According to DFT-r2SCAN, HgAgCuGeS<sub>3</sub>Te in P1 has a maximum zone-centre vibrational frequency of the computational cell of 354.8 cm^-1 and a mixing energy relative to Ag<sub>2</sub>HgGeS<sub>3</sub>Te and Cu<sub>2</sub>HgGeS<sub>3</sub>Te in the Cm structure of -0.538 meV atom⁻¹. At the DFT-r2SCAN level, InKCs<sub>2</sub>Br<sub>3</sub>Cl in Pm shows a maximum zone-centre vibrational frequency of the computational cell of 119.7 cm^-1 and a mixing energy relative to Cs<sub>2</sub>KInBr<sub>4</sub> and Cs<sub>2</sub>KInCl<sub>4</sub> in the P2/m structure of 1.315 meV atom⁻¹. According to DFT-r2SCAN, GaCuC<sub>4</sub>PN<sub>3</sub> in R3m has a maximum zone-centre vibrational frequency of the computational cell of 2284 cm^-1. According to DFT-PBEsol, La<sub>2</sub>Se<sub>3</sub> in Pnma has a maximum zone-centre vibrational frequency of the computational cell of 200.0 cm^-1. At the DFT-PBEsol level, CaLaPS in R3m shows a maximum zone-centre vibrational frequency of the computational cell of 271.3 cm^-1. According to PET-OMat-S (machine-learned potential), SrCaRu2P2 in Imma has a maximum zone-centre vibrational frequency of the computational cell of 366.9 cm^-1. At the MACE-MPA-0 (machine-learned potential) level, SnBaO<sub>3</sub> in Imma shows a maximum zone-centre vibrational frequency of the computational cell of 690.2 cm^-1. According to DFT (LDA), AuAg<sub>3</sub>TeSe in R3 has a maximum zone-centre vibrational frequency of the computational cell of 215.0 cm^-1. According to DFT-HSE06, Al<sub>2</sub>CuLiSeTe<sub>3</sub> in P1 has a maximum zone-centre vibrational frequency of the computational cell of 361.0 cm^-1 and a mixing energy relative to Cu<sub>2</sub>Al<sub>2</sub>SeTe<sub>3</sub> and Li<sub>2</sub>Al<sub>2</sub>SeTe<sub>3</sub> in the C2 structure of 5.436 meV atom⁻¹. According to Tersoff (force field), Ge in Cmcm has a maximum zone-centre vibrational frequency of the computational cell of 329.9 cm^-1. According to PET-MAD-S 1.6 (machine-learned potential), ordered TaAs<sub>0.5</sub>P<sub>0.5</sub> in Cm has a maximum zone-centre vibrational frequency of the computational cell of 396.2 cm^-1. At the DFT-HSE06 level, GaAl<sub>7</sub>P<sub>3</sub>As<sub>4</sub>Sb in Pm shows a maximum zone-centre vibrational frequency of the computational cell of 436.8 cm^-1 and a mixing energy relative to Ga<sub>8</sub>P<sub>3</sub>As<sub>4</sub>Sb and Al<sub>8</sub>P<sub>3</sub>As<sub>4</sub>Sb in the Pm structure of 1.853 meV atom⁻¹.